DFT results

| Formula | Functional | Remark | Conduction band step from Sr0.5Pb0.5HfO3 to Ba0.5Ca0.5Sn0.75Ti0.25O3 [eV] |
|---|---|---|---|
| SrxPb1−xHfO3 (x = 0.5)/Ba0.5Ca0.5Sn0.75Ti0.25O3 interface, (001) orientation, at the in-plane lattice constant of Ba0.5Ca0.5Sn0.75Ti0.25O3 | a dielectric-dependent hybrid with spin–orbit coupling | this method failed a lab check: barrier for electrons | -0.109 |